Computed values

Task: estimate the harmonic transition-state theory on RPBE//rev-vdW-DF2 result for N–Si bond scission of SiN* to N* + Si* over Rh(111).
Answer: log10 of the rate constant of the forward reaction in s⁻¹ at 200 °C 9.4, log10 of the rate constant of the forward reaction in s⁻¹ at 300 °C 10.0, log10 of the rate constant of the forward reaction in s⁻¹ at 400 °C 10.4 and log10 of the reverse rate constant in s⁻¹ at 300 °C, per site at unit coverages 6.3